{"formula": "wurtzite AlN", "sg": "P63mc", "case": "Ge on Al's site next to a vacancy of N, charge -3, spin 1/2, about Cs symmetry", "xc": "DD-PBE0 on HSE06 geometries", "spin population summed over all Al atoms [electrons]": 0.28, "spin population summed over all Ge atoms [electrons]": 0.38, "spin population summed over all N atoms [electrons]": 0.34}